Calculated properties

## VSr3AsO8 (R3m)
DFT (PBEsol) results
remark: doubtful
electron effective mass: 4.89 electron masses

## ordered In2SnSe0.5S0.5 (I-4)
DFT (PBEsol) results
volume: 32 Å³ per atom

## La2O2Te (I4/mmm), +1.5% uniaxial strain along [110]
DD-RSH-CAM results
calculated band gap: 2.9 eV

## Sc2Ni2Pb (Immm)
r2SCAN meta-GGA results
density of states within about 0.2 eV of the Fermi level: 0.545 states/eV per atom